{"compound": "FePtB", "space_group": "#46", "method": "DFT-PBEsol", "crystallographic density Dx [g/cm3]": 13.73, "mean distance to the closest neighbouring atom [Å]": 2.213, "a-axis lattice constant [Å]": 4.589, "cell length b [Å]": 5.279, "cell length c [Å]": 5.227, "mean distance d_avg of the 15 nearest atoms from the Pt site [Å]": 2.631}
{"compound": "Zr2Fe3Ge", "space_group": "#194", "system": "(0001) biaxial strain, ε = -3.6%", "method": "DFT (LDA)", "lattice strain perpendicular to the (0001) planes [%]": 3.259}